Calculated properties

crystal, space group, functional, remark, result
orthorhombic HfVB4, "Immm, orthorhombic", DFT (r2SCAN), -, nearest neighbours (B–B) 1.76 Å; nearest neighbours (Hf–B) 2.41 Å; nearest neighbours (V–B) 2.41 Å
tetragonal Mn15Co4Ga, "P4/mmm, tetragonal", DFT (r2SCAN), -, calculated band gap 0.00 eV
MgCoH3, Pm-3m, hybrid DFT (HSE06), -, calculated least direct gap 3.59 eV
triclinic Ti4Ta2NbMo2, "P-1, triclinic", DFT (r2SCAN), -, interband ε2 (3 eV) 19; interband ε2 (5 eV) 13
Sr2ScMoO6, C2/m, r2SCAN+U, -, bulk over shear modulus 2.93; longitudinal sound speed 6.66 km/s; transverse sound speed 3.23 km/s; mean sound speed 3.62 km/s; Debye temperature 460 K; minimum lattice thermal conductivity 1.3 W/(m K)
tetragonal C7H9N, "P4_3, tetragonal", r2SCAN+rVV10, -, volume 8.4 Å³/atom
tetragonal MgNiRh2C, "P4/mmm, tetragonal", DFT (r2SCAN), -, states at the Fermi level per eV per atom of its element (Ni 3d) 0.23; states at the Fermi level per eV per atom of its element (Rh 4d) 0.15; states at the Fermi level per eV per atom of its element (C 2p) 0.042
SrPtAl2Si, I4mm, DFT (r2SCAN), -, volume 19.6 Å³/atom
triclinic MgNi2O4, "P-1, triclinic", r2SCAN+U shifted to the HSE06 gap, -, calculated onset above band gap 0.06 eV; onset of direct absorption at 10 per μm 2.70 eV; direct absorption at 589 nm 2.3 per μm; efficiency of an ideal solar cell 0.5 μm thick by direct absorption 19.9 %
tetragonal Sc4GaS3, "I4/mmm, tetragonal", DFT (r2SCAN), "metallic, and in good metals electrons carry most of the heat", electronic thermal conductivity by Wiedemann Franz at 300 K 31 W/(m K); bulk over shear modulus 1.49; longitudinal sound speed 6.77 km/s; transverse sound speed 4.03 km/s; mean sound speed 4.46 km/s; Debye temperature 502 K; minimum lattice thermal conductivity 1.2 W/(m K)
La2Ir4ZnGe3, P-4m2, DFT (r2SCAN), -, unscreened plasma energy of free electrons 3.62 eV; least unscreened plasma energy over polarisations 2.86 eV; lowest plasmon 15.00 eV; sunlight absorbed by an opaque piece 46 %; daylight through a 10 nm film 23 %; width of hyperbolic range 0.00 eV
TmMn6Sn6, P6/mmm, DFT (r2SCAN), -, energy of formation -0.18 eV/atom